Simulation summary

formula; case; theory; bond length C-H [Å]; bond length C-C [Å]
low-cristobalite SiO₂ (101) facet terminated by single silanols at 4.9/nm²; "C atom (bonded to 3 H and C; 2.3 Å above the adsorbate-free surface's top heavy atom) of intact adsorbed InEt3, adsorbate coverage of 0.61 per nm²"; r2SCAN+rVV10; 1.10; 1.53